compound, space group, case, method, remark, result
W4NbMo5, P4/mmm, -, PET-OMat-S (machine-learned potential), -, elastic stiffness c44 107.0 GPa; VRH Poisson's ratio 0.299; longitudinal wave velocity of the polycrystalline aggregate 5.599 km/s; polycrystalline shear wave velocity 3.001 km/s; Debye temperature from elastic constants 394.6 K
hexagonal Na2NbVS4, No. 187, -, SevenNet-0 (machine-learned potential), -, elastic stiffness c44 29.40 GPa; VRH Poisson's ratio 0.260; longitudinal wave velocity of the polycrystalline aggregate 5.252 km/s; polycrystalline shear wave velocity 2.992 km/s; Debye temperature from elastic constants 380.5 K
Pb2MgSi2O7, P-421m, on the lattice of Ca2MgSi2O7, SevenNet-0 (machine-learned potential), -, elastic stiffness c44 42.23 GPa; VRH Poisson's ratio 0.335; longitudinal wave velocity of the polycrystalline aggregate 4.844 km/s; polycrystalline shear wave velocity 2.413 km/s; Debye temperature from elastic constants 341.4 K
tetragonal B5N4P, No. 119, -, MACE-MPA-0 (machine-learned potential), doubtful: it relaxed to a cell whose proportions differ from the given one's by over 8%, elastic stiffness c44 235.9 GPa; VRH Poisson's ratio 0.235; HV (empirical estimate) 31.52 GPa; longitudinal wave velocity of the polycrystalline aggregate 13.36 km/s; polycrystalline shear wave velocity 7.865 km/s; Debye temperature from elastic constants 1360 K
MnNi2As, P4/mmm, -, PET-OMat-S (machine-learned potential), -, elastic stiffness c44 56.07 GPa; VRH Poisson's ratio 0.304; longitudinal wave velocity of the polycrystalline aggregate 4.563 km/s; polycrystalline shear wave velocity 2.423 km/s; Debye temperature from elastic constants 351.3 K
rhombohedral HfTaV2O6, No. 146, -, MACE-MPA-0 (machine-learned potential), not the ground state, elastic stiffness c44 71.02 GPa; VRH Poisson's ratio 0.370; longitudinal wave velocity of the polycrystalline aggregate 5.691 km/s; polycrystalline shear wave velocity 2.587 km/s; Debye temperature from elastic constants 380.1 K
La2SnI2, R-3m, -, PET-OMat-S+D3(BJ) (machine-learned potential), -, elastic stiffness c44 11.22 GPa; VRH Poisson's ratio 0.264
trigonal TiTa3Co7Cu, No. 156, -, EAM (force field), -, elastic stiffness c44 48.91 GPa; VRH Poisson's ratio 0.346; longitudinal wave velocity of the polycrystalline aggregate 4.812 km/s; polycrystalline shear wave velocity 2.334 km/s; Debye temperature from elastic constants 331.6 K
Zr2TiAg3, P4/mmm, -, SevenNet-l3i5 (machine-learned potential), -, elastic stiffness c44 57.73 GPa; VRH Poisson's ratio 0.358; longitudinal wave velocity of the polycrystalline aggregate 4.413 km/s; polycrystalline shear wave velocity 2.072 km/s; Debye temperature from elastic constants 259.9 K
tetragonal ordered Hg0.2Cd0.8Se, No. 82, -, PET-OMAD-S (machine-learned potential), -, elastic stiffness c44 21.70 GPa; VRH Poisson's ratio 0.369; longitudinal wave velocity of the polycrystalline aggregate 3.395 km/s; polycrystalline shear wave velocity 1.548 km/s; Debye temperature from elastic constants 170.6 K
rhombohedral GaAl4N2As3, No. 160, -, PET-OMat-S (machine-learned potential), -, elastic stiffness c44 34.44 GPa; VRH Poisson's ratio 0.324; HV (empirical estimate) 4.980 GPa; longitudinal wave velocity of the polycrystalline aggregate 5.671 km/s; polycrystalline shear wave velocity 2.891 km/s; Debye temperature from elastic constants 367.2 K
Li2MgSnSe4, I-4, -, MACE-MPA-0 (machine-learned potential), -, elastic stiffness c44 20.67 GPa; VRH Poisson's ratio 0.283; longitudinal wave velocity of the polycrystalline aggregate 3.497 km/s; polycrystalline shear wave velocity 1.925 km/s; Debye temperature from elastic constants 214.2 K
tetragonal Mg2ZnSe2Te, No. 119, -, SevenNet-0 (machine-learned potential), -, elastic stiffness c44 21.46 GPa; VRH Poisson's ratio 0.331; longitudinal wave velocity of the polycrystalline aggregate 4.136 km/s; polycrystalline shear wave velocity 2.077 km/s; Debye temperature from elastic constants 228.4 K
tetragonal Nb2Ir2GaBi, No. 122, -, MACE-MPA-0 (machine-learned potential), -, elastic stiffness c44 65.18 GPa; VRH Poisson's ratio 0.328; longitudinal wave velocity of the polycrystalline aggregate 4.386 km/s; polycrystalline shear wave velocity 2.217 km/s; Debye temperature from elastic constants 271.9 K
tetragonal SrMoCO2, No. 123, -, PET-OMAD-S (machine-learned potential), -, elastic stiffness c44 87.42 GPa; VRH Poisson's ratio 0.266; longitudinal wave velocity of the polycrystalline aggregate 7.419 km/s; polycrystalline shear wave velocity 4.188 km/s; Debye temperature from elastic constants 594.5 K
Cu3S2Se, R3m, -, PET-OMat-S (machine-learned potential), -, elastic stiffness c44 13.42 GPa; VRH Poisson's ratio 0.425; longitudinal wave velocity of the polycrystalline aggregate 4.370 km/s; polycrystalline shear wave velocity 1.580 km/s; Debye temperature from elastic constants 201.8 K
rhombohedral Hf5ZrO3, No. 146, -, MACE-MPA-0 (machine-learned potential), -, elastic stiffness c44 74.60 GPa; VRH Poisson's ratio 0.318; longitudinal wave velocity of the polycrystalline aggregate 4.520 km/s; polycrystalline shear wave velocity 2.335 km/s; Debye temperature from elastic constants 311.4 K
Cd6Au, R-3, on the lattice of Cd6Cu, SevenNet-l3i5 (machine-learned potential), -, elastic stiffness c44 6.74 GPa; VRH Poisson's ratio 0.424; longitudinal wave velocity of the polycrystalline aggregate 2.849 km/s; polycrystalline shear wave velocity 1.036 km/s; Debye temperature from elastic constants 127.7 K
tetragonal Pt8Li, No. 139, cell parameters taken from Pt8Cu, MACE-MPA-0 (machine-learned potential), -, elastic stiffness c44 89.10 GPa; VRH Poisson's ratio 0.355; longitudinal wave velocity of the polycrystalline aggregate 3.975 km/s; polycrystalline shear wave velocity 1.886 km/s; Debye temperature from elastic constants 254.6 K
LaZrSbO6, P312, -, SevenNet-l3i5 (machine-learned potential), -, elastic stiffness c44 50.87 GPa; VRH Poisson's ratio 0.320; longitudinal wave velocity of the polycrystalline aggregate 5.837 km/s; polycrystalline shear wave velocity 3.005 km/s; Debye temperature from elastic constants 407.1 K
cubic LiHfIrSn, No. 216, -, DFT-r2SCAN, -, elastic stiffness c44 109.8 GPa; VRH Poisson's ratio 0.277; longitudinal wave velocity of the polycrystalline aggregate 4.616 km/s; polycrystalline shear wave velocity 2.562 km/s; Debye temperature from elastic constants 333.1 K
tetragonal LaSr3Pd, No. 107, -, DFT-r2SCAN, -, elastic stiffness c44 11.64 GPa; VRH Poisson's ratio 0.250; longitudinal wave velocity of the polycrystalline aggregate 2.857 km/s; polycrystalline shear wave velocity 1.649 km/s; Debye temperature from elastic constants 153.9 K
hexagonal Zr2CuAs2, No. 194, -, PET-OMat-S (machine-learned potential), -, elastic stiffness c44 71.88 GPa; VRH Poisson's ratio 0.313; longitudinal wave velocity of the polycrystalline aggregate 5.106 km/s; polycrystalline shear wave velocity 2.663 km/s; Debye temperature from elastic constants 337.1 K
rhombohedral Mg3La2O6, No. 160, -, SevenNet-l3i5 (machine-learned potential), doubtful: the cell is unstable against strain in DFT, elastic stiffness c44 24.87 GPa; VRH Poisson's ratio 0.364; longitudinal wave velocity of the polycrystalline aggregate 5.540 km/s; polycrystalline shear wave velocity 2.562 km/s; Debye temperature from elastic constants 343.4 K
cubic Ir2ZnGa, No. 225, -, vdW-DF-cx, -, elastic stiffness c44 125.4 GPa; VRH Poisson's ratio 0.300; longitudinal wave velocity of the polycrystalline aggregate 4.910 km/s; polycrystalline shear wave velocity 2.623 km/s; Debye temperature from elastic constants 364.0 K
NaLaSn2O6, P4/mmm, -, MACE-MPA-0 (machine-learned potential), -, elastic stiffness c44 61.92 GPa; VRH Poisson's ratio 0.290; longitudinal wave velocity of the polycrystalline aggregate 6.471 km/s; polycrystalline shear wave velocity 3.522 km/s; Debye temperature from elastic constants 490.1 K
TiCo4Cu, F-43m, -, DFT-r2SCAN, doubtful, elastic stiffness c44 80.68 GPa; highest spin magnetic moment among all atomic sites 1.771 μB; VRH Poisson's ratio 0.335; longitudinal wave velocity of the polycrystalline aggregate 5.743 km/s; polycrystalline shear wave velocity 2.860 km/s; Debye temperature from elastic constants 417.4 K
rhombohedral La4RhLi2In, No. 166, -, MACE-MPA-0 (machine-learned potential), -, elastic stiffness c44 12.75 GPa; VRH Poisson's ratio 0.413
Ba2Mg5Si3, P4mm, -, PET-MAD-S 1.6 (machine-learned potential), -, elastic stiffness c44 37.34 GPa; VRH Poisson's ratio 0.179; longitudinal wave velocity of the polycrystalline aggregate 5.220 km/s; polycrystalline shear wave velocity 3.263 km/s; Debye temperature from elastic constants 363.6 K
Ag7Pd2, I4/mmm, -, PET-OMat-S (machine-learned potential), -, elastic stiffness c44 47.14 GPa; VRH Poisson's ratio 0.368; longitudinal wave velocity of the polycrystalline aggregate 3.670 km/s; polycrystalline shear wave velocity 1.678 km/s; Debye temperature from elastic constants 218.2 K
tetragonal ZrTlAl2, No. 123, -, MACE-MPA-0 (machine-learned potential), -, elastic stiffness c44 56.60 GPa; VRH Poisson's ratio 0.293
rhombohedral RbAuF6, No. 166, -, DFT-PBEsol, -, elastic stiffness c44 3.85 GPa; VRH Poisson's ratio 0.318; longitudinal wave velocity of the polycrystalline aggregate 2.226 km/s; polycrystalline shear wave velocity 1.151 km/s; Debye temperature from elastic constants 150.3 K